DFT results

Q: What does r2SCAN+rVV10 give for rhombohedral GeAt2 in R-3m?
A: The electron DOS mass m_de is 0.22 m_0, the 300 K effective density of conduction-band states N_C is 2.6e+18 cm^-3, the spacing of the two lowest CBs is 0.89 eV, the m_h* is 0.94 m_0, the hole DOS effective mass is 2.5 m_0 and the effective valence band density of states (300 K) is 9.7e+19 cm^-3.

Q: What does r2SCAN give for triclinic Na6RuF12 in P-1?
A: The mean Na Bader volume is 8.5 Å³, the mean Ru Bader volume is 9.3 Å³ and the mean F Bader volume is 16.2 Å³.

Q: What does r2SCAN+rVV10 give for Tl2HgZnCl6 in C2/m?
A: The electron effective mass is 0.71 m_0.

Q: What does r2SCAN give for monoclinic BaNp2F8 in C2/m?
A: The total magnetic moment per atom is 0.0 μB/atom.

Q: What does r2SCAN give for tetragonal Ba3CaB24 in P4/mmm (remark: metallic, and in good metals electrons carry most of the heat)?
A: The B/G is 1.22, the longitudinal speed of sound is 9.03 km s⁻¹, the v_t is 5.65 km s⁻¹, the mean sound velocity v_m is 6.22 km s⁻¹, the Debye temp. is 836 K and the κ_L,min is 2.3 W m⁻¹ K⁻¹.

Q: What does r2SCAN give for tetragonal Fe2Co in I4/mmm?
A: The NN Fe–Co separation is 2.45 Å.

Task: estimate the r2SCAN result for cubic LiFePt6 in Fm-3m.
Answer: imaginary dielectric function ε_2 (interband only) at 3 eV 14 and imaginary dielectric function ε_2 (interband only) at 5 eV 5.1

Q: What does r2SCAN give for tetragonal Ta2MnRu in P4/mmm?
A: The colour parameter L* is 80, the CIELAB a* (+ red, − green) is -3, the CIE b* is -1 and the metric chroma C*_ab is 3.